DFT (PBEsol) predicts that HgSb2SeSCl2 in Cm (+2% biaxial strain in the (100) plane, other dimensions held) has an energy relative to the unstrained cell of 2.369 meV/atom and a mean in-plane stress, positive in tension of 0.923 GPa.
SevenNet-l3i5 (machine-learned potential) gives Pd2B in Pnnm ((001) in-plane biaxial strain of +0.75%) an energy relative to the unstrained cell of 0.771 meV/atom and a mean in-plane stress, positive in tension of 1.266 GPa.
DFT (r2SCAN) gives Mg5PdIn2 in I4/mmm ((001) plane strained biaxially by +1%, remaining dimensions unchanged) an energy relative to the unstrained cell of 1.586 meV/atom and a mean in-plane stress, positive in tension of 1.294 GPa.
DFT (PBEsol) predicts that antifluorite dimagnesium carbide (ε_[111] = -1%, uniaxial) has an energy relative to the unstrained cell of 0.630 meV/atom and a uniaxial stress, positive in tension of -1.516 GPa.
DFT (r2SCAN) gives CePt4In in F-43m ((001) plane strained biaxially by +2%, remaining dimensions unchanged) an energy relative to the unstrained cell of 16.81 meV/atom and a mean in-plane stress, positive in tension of 6.867 GPa.
PET-OMat-S (machine-learned potential) gives Sr4Ga6O12S in I-43m ((001) in-plane biaxial strain of +0.75%) an energy relative to the unstrained cell of 0.285 meV/atom and a mean in-plane stress, positive in tension of 0.396 GPa.
SevenNet-0 (machine-learned potential) gives CeLaCd3Pb3 in P-4m2 (-1.2% biaxial strain in the (100) plane) an energy relative to the unstrained cell of 1.328 meV/atom and a mean in-plane stress, positive in tension of -0.640 GPa.
DFT (PBEsol) gives BWO (Bi2WO6) in C2/m ((100) plane strained biaxially by -3%, remaining dimensions unchanged) an energy relative to the unstrained cell of 30.20 meV/atom and a mean in-plane stress, positive in tension of -12.00 GPa.